DFT results

We ran SCAN on NaLiBi2O6 (space group R3, No. 146) (keeping the NaLiNb2O6 lattice) and found that its calculated minimum vertical band gap is 1.365 eV.